Compound; Case; Theory; Result
the intermediate in the aqueous cleavage of the Sn-O bond of Sn(OH)3-OSn(OH)3 (a cluster model of SnO2) by F⁻; "4 further explicit waters, etchant at 1 mol/L, a path on which the metal first binds the new group; at this point: with the bond whole and a new group other than water on the metal"; B3LYP-D4/C-PCM; "Sn-O distance (bond to the leaving group) 2.123 Å; Sn-F distance (new bond) 2.051 Å; angle between the new bond and the bond to the leaving group 84 degrees"
the first transition state in the aqueous cleavage of the Sn-O bond of Sn(OH)F2-OSn(OH)3 (a cluster model of SnO2) by HCl; "3 further explicit waters, etchant at 1 mol/L, its parts already together, a path on which the metal first binds the new group; at this point: Sn-Cl forms"; B3LYP-D4/C-PCM; "Sn-O distance (bond to the leaving group) 2.113 Å; magnitude of the imaginary frequency 77 cm-1; Sn-Cl distance (forming bond) 3.369 Å; angle between the forming bond and the bond to the leaving group 69 degrees"
initial intermediate in aqueous-phase Sn–O bond breaking by HF2⁻ in the SnF3–OSn(OH)3 cluster model of SnO2; "3 further explicit waters, etchant at 1 mol/L, a path on which the metal first binds the new group; at this point: with the bond whole and a new group other than water on the metal"; B3LYP-D4/C-PCM; Sn-O distance (bond to the leaving group) 2.125 Å
third transition state in the aqueous cleavage of the Sn-O bond of Sn(OH)3-OSi(OH)3 (a cluster model of a silicate of Sn) by HF2⁻; "3 further explicit waters, etchant at 1 mol/L, a path on which the metal first binds the new group; at this point: Sn-O breaks"; B3LYP-D4/C-PCM; "Sn-O distance (bond to the leaving group) 3.029 Å; magnitude of the imaginary frequency 58 cm-1"